compound & space group & case & functional & elastic strain energy per atom at a shear strain of 1.4% [meV atom⁻¹] & elastic strain energy per atom at a shear strain of 3.5% [meV atom⁻¹] & elastic strain energy per atom at a shear strain of 7% [meV atom⁻¹] & elastic strain energy per atom at a shear strain of 10.5% [meV atom⁻¹] & elastic strain energy per atom at a shear strain of 12.2% [meV atom⁻¹] & elastic strain energy per atom at a shear strain of 14% [meV atom⁻¹] \\
\hline
Co & Fm-3m & in shear on (111) along [1-10], other stresses relaxed & DFT (PBEsol) & 0.6 & 3.6 & 13.3 & 27.5 & 35.7 & 44.4 \\